Compound  Symmetry  System  Theory  Remark  Result
La2MnIr3  R-3m  neutral Mn vacancy, 24-atom cell  DFT (r2SCAN)  -  DOS near E$_F$ (about ±0.4 eV) 0.635 states/eV per atom; degree of spin polarisation around E$_F$ -2.05 %; net spin magnetic moment per cell 10.27 μ_B; max. atomic spin moment m$_s$ 3.644 μ_B
Ca$_4$Sb$_2$N(100) slab  I4/mmm, no. 139  film 4.7 angstroms in thickness  DFT (r2SCAN)  -  work function 3.96 eV
Ba$_2$Hf$_3$O$_8$(110) slab  C2/m, no. 12  film 5.7 angstroms in thickness  SevenNet-0 (machine-learned potential)  -  surface formation energy 0.76 J m-2
Sr$_2$RhCuO$_6$  -  (100) film, ca. 10 Å thick, outermost oxygen exchanged for carbon  DFT (r2SCAN)  doubtful  work function 4.87 eV
TlSbO$_4$(010) slab  Cmmm, no. 65  film 10.8 angstroms in thickness  hybrid DFT (HSE06)  doubtful: it includes the strain energy of another functional's geometry  surface formation energy 0.40 J m-2
Rb$_2$CaZn$_2$S$_4$  C2/m, no. 12  $\mathrm{V_{S}}^{0}$ (3-fold site), 36-site supercell, all Δμ = 0 relative to the elemental phases  DFT-PBEsol  -  E$_{form}$ 3.22 eV
Ta$_2$PdSe$_6$  C2/m, no. 12  $\mathrm{S_{Se}}$ (site 2 of 3), sublattice concentration 1/18  MS0  -  DOS near E$_F$ (about ±0.4 eV) 0.144 states/eV per atom
YAlNb$_2$O$_8$  C2, no. 5  -  HLE16  -  CBM effective mass 2.49 m_0
Fe$_4$Pt$_2$Pd$_3$(100) slab  C2/m, no. 12  film 16.0 angstroms in thickness  DFT-PBEsol  -  DOS near E$_F$ (about ±0.2 eV) 0.908 states/eV per atom; max. atomic spin moment m$_s$ 3.166 μ_B
WAlO$_4$  C2/m, no. 12  $\mathrm{Pb_{Al}}$, sublattice concentration 1/6  DFT (r2SCAN)  -  net spin magnetic moment per cell 1 μ_B
CrNiF$_6$  R-3, no. 148  -  DFT (r2SCAN)  -  max. atomic spin moment m$_s$ 1.824 μ_B
Ta$_3$Nb$_2$TiC$_6$  P1, no. 1  $\mathrm{V_{C}}^{0}$ (site 5 of 6), calculated in a cell of 24 atoms  HISS  -  DOS near E$_F$ (about ±0.4 eV) 0.246 states/eV per atom
Ba2Ga3Si  P-6m2  (11-20) surface, 8.6 Å film  BLYP  doubtful: it includes the strain energy of another functional's geometry  surface formation energy 0.49 J m-2
BaSr3Au4Sn4  C2/m  -  DFT-PBEsol  -  atomic volume 27.4 Å^3/atom
Lu$_2$S$_2$Te  Immm, no. 71  -  rev-vdW-DF2  -  formation enthalpy -1.93 eV atom⁻¹
Ni$_2$HfGe$_2$  I4/mmm, no. 139  -  WC  doubtful: it includes the strain energy of another functional's geometry  formation enthalpy -0.53 eV atom⁻¹